First-principles data

According to DFT (PBEsol), a neutral Ni-on-Rh antisite in NiRh2Al3 (space group P-3m1) (36-atom cell) has a density of states within about 0.4 eV of the Fermi energy of 0.521 states/eV per atom.

At the DFT (LDA) level, a neutral B vacancy in CaB2SnO6 (space group R-3) (40-atom cell, from the pure elements) (remark: doubtful: it includes the strain energy of another functional's geometry) shows a defect formation energy of 11.20 eV.

According to hybrid DFT (HSE06), a $\mathrm{v_{O}}^{0}$ center (next to 2 Ni and 1 Ta) in tetragonal TaNiO$_4$ (space group I4$_1$md, #109) (supercell size: 36 atoms) has a calculated max. energy gap near E$_F$ of 0.351 eV, a total spin moment m$_s$ of the cell of 8 μB and a largest on-site spin moment of 1.588 μB.

According to MS0, monoclinic IrSrBa$_2$O$_6$ (space group C2/m, #12) has a magnetic moment per atom of 0.30 Bohr magnetons per atom.

At the hybrid DFT (HSE06) level, a $\mathrm{Ti_{V}}$ center in tetragonal Au$_2$VNb$_2$ (space group I4/mmm, #139) (1 in every 5 substituted) shows a substitution energy E$_{sub}$ of 0.20 eV.

At the DFT (r2SCAN) level, a $\mathrm{Li_{i}}^{0}$ center in tetragonal Zn$_6$CdPbSe$_8$ (space group P-42m, #111) (supercell size: 32 atoms) shows a greatest distance moved by any host atom of 0.121 Å.

According to hybrid DFT (HSE06), the (11-20) surface plane of rhombohedral Cu$_4$AgPt$_2$ (space group R3m, #160) (d$_{slab}$ = 4.0 Å) has a calculated bandgap of 0.00 eV.

According to WC, a $\mathrm{Pt_{Au}}$ center (site 3 of 4) in monoclinic Au$_7$Pd$_3$ (space group C2/m, #12) (14.3% Pt doping) has a density of states within about 0.4 eV of the Fermi energy of 0.655 states/eV per atom.

According to DFT (r2SCAN), the (100) surface of TiVW (space group P4/nmm) (6.2 Å film) has a γ$_{surf}$ of 2.73 J/m^2.

At the hybrid DFT (HSE06) level, a $\mathrm{Bi_{Se}}$ center (site 4 of 4) in monoclinic ordered CdSe$_{0.5}$Te$_{0.5}$ (space group Cm, #8) (1 in every 8 substituted) shows a calculated max. energy gap near E$_F$ of 0.443 eV, a calculated HOMO-LUMO energy gap ΔE$_{HL}$ of 0.443 eV, a total spin moment m$_s$ of the cell of 1 μB and a largest on-site spin moment of 0.311 μB.

According to SOGGA, rhombohedral Y$_8$Sb$_3$PTe$_4$ (space group R-3m, #166) has a density of states within about 0.4 eV of the Fermi energy of 0.399 states/eV per atom.

According to DFT (r2SCAN), a $\mathrm{Pt_{Sc}}^{0}$ center (site 2 of 3) in tetragonal Ni$_4$PtSc$_5$ (space group P4/mmm, #123) (supercell size: 40 atoms) has an average outward displacement of the defect's nearest neighbors of 0.020 Å and a greatest distance moved by any host atom of 0.304 Å.

At the DFT (r2SCAN) level, In4Ga3Sb7 (space group Cm) shows a lattice parameter a of 7.816 Å, a cell parameter along the b axis of 4.512 Å and a unit-cell parameter c of 25.94 Å.

According to DFT (r2SCAN), a $\mathrm{Ru_{Al}}^{0}$ center in cubic AlCoRu (space group F-43m, #216) (pure-element reservoirs, 24-atom supercell) has a defect formation energy of 1.66 eV.

According to hybrid DFT (HSE06), tetragonal Pt$_5$Ru (space group P4/mmm, #123) has a density of states within about 0.2 eV of the Fermi energy of 1.032 states/eV per atom.

According to HISS, a neutral O vacancy (site 2 of 3) in MgNi2O4 (space group C2/m) (28-atom cell) has a total spin moment m$_s$ of the cell of 8 μB and a largest on-site spin moment of 1.718 μB.

At the HSE06+D3(BJ) level, Nb2MoWSe8 (space group Pm) shows a calculated bandgap of 0.00 eV.

At the DFT (r2SCAN) level, the (101) surface plane of tetragonal platinum monosilicide (space group I4/mcm, #140) (d$_{slab}$ = 8.0 Å) shows an average nearest-neighbor distance of 2.365 Å, a vertical distance between the film's topmost and bottommost nuclei of 7.205 Å and a smallest interatomic separation of 2.324 Å.

At the DFT (r2SCAN) level, rhombohedral Au$_3$K$_2$CsSb$_2$ (space group R-3m, #166) shows a lattice parameter a of 6.422 Å and a unit-cell parameter c of 21.81 Å.

At the hybrid DFT (HSE06) level, a $\mathrm{P_{Sb}}^{0}$ center (site 1 of 3) in monoclinic ordered GaP$_{0.125}$As$_{0.5}$Sb$_{0.375}$ (space group Cm, #8) (supercell size: 32 atoms) shows a calculated max. energy gap near E$_F$ of 0.693 eV and a calculated HOMO-LUMO energy gap ΔE$_{HL}$ of 0.693 eV.

At the r2SCAN+D3(BJ) level, Ti2NbSn (space group Fm-3m) shows a density of states within about 0.4 eV of the Fermi energy of 0.708 states/eV per atom.

At the PBEsol+DMFT level, a $\mathrm{v_{Sn}}^{0}$ center in rhombohedral SnZrNi$_2$O$_6$ (space group R3, #146) (supercell size: 40 atoms) (remark: not the ground state) shows a maximum long-time d-shell magnetic moment in the paramagnetic phase of 1.849 μB and a largest unscreened (instantaneous) d-shell local moment of 1.895 μB.

According to hybrid DFT (HSE06), Si substituting for As (next to 1 Ca, 3 Y and 2 Zr) in CaY2ZrAs4 (space group P2/m) (1 in 16) has a density of states within about 0.4 eV of the Fermi energy of 0.176 states/eV per atom.

At the DFT (LDA) level, tetragonal Cu$_2$AuRh (space group P4/mmm, #123) shows a cell volume per atom of 13.1 Å^3/atom.

At the TPSS level, HfZrRuSi2 (space group C2/m) shows a density of states within about 0.4 eV of the Fermi energy of 0.496 states/eV per atom.

At the DFT (r2SCAN) level, the (100) surface plane of monoclinic ordered Ge$_{0.8}$Si$_{0.2}$ (space group C2/m, #12) (d$_{slab}$ = 17.2 Å, hydrogen termination) shows a calculated bandgap of 0.99 eV. Experimentally, bulk Ge0.8Si0.2 (alloy, Fd-3m) has a band gap of 0.86 eV (single crystal).

At the MACE-MPA-0 (machine-learned potential) level, tetragonal Al$_5$CoRu$_4$ (space group P4/mmm, #123) (remark: without LO-TO splitting) shows a highest optical phonon frequency at Γ of 331 1/cm.

According to optB88-vdW, a $\mathrm{I_{Te}}$ center (site 1 of 2) in monoclinic ZnY$_6$Te$_3$S$_2$ (space group C2/m, #12) (1 in every 9 substituted) has a density of states within about 0.4 eV of the Fermi energy of 0.454 states/eV per atom.

According to DFT (PBEsol), orthorhombic BiY$_6$Mg$_5$ (space group Immm, #71) has a density of states within about 0.4 eV of the Fermi energy of 0.839 states/eV per atom.

According to DFT (PBEsol), a $\mathrm{In_{Fe}}$ center in Heusler FeCo$_2$Si (1 in every 8 substituted) has a density of states within about 0.4 eV of the Fermi energy of 0.989 states/eV per atom, a spin polarization near the Fermi level of -61.69 %, a total spin moment m$_s$ of the cell of 38.61 μB and a largest on-site spin moment of 2.773 μB.

According to DFT (PBEsol), the (10-11) surface plane of rhombohedral CoRh$_4$ (space group R-3m, #166) (d$_{slab}$ = 9.2 Å) has a density of states within about 0.2 eV of the Fermi energy of 1.560 states/eV per atom, a spin polarization near the Fermi level of -9.44 % and a largest on-site spin moment of 1.806 μB.

According to SG4, a $\mathrm{Sr_{Ba}}$ center (4-fold site) in tetragonal Mg$_3$Ba$_4$ (space group I4/mmm, #139) (1 in every 20 substituted) has a density of states within about 0.4 eV of the Fermi energy of 1.058 states/eV per atom.